A Sn–F defect pair (Sn_Hf–Fᵢ) in monoclinic HfO₂ was studied in HSE06 (remark: Sn_Hf–F_i can rearrange into a lower defect; F_i can rearrange into a lower defect), where its binding energy (> 0 is attractive) for Sn_Hf[0] + Fᵢ[-] -> (Sn_Hf-Fᵢ)[-] equals 0.06 eV and its binding energy (> 0 is attractive) for Sn_Hf[2-] + Fᵢ[-] -> (Sn_Hf-Fᵢ)[3-] equals 0.12 eV.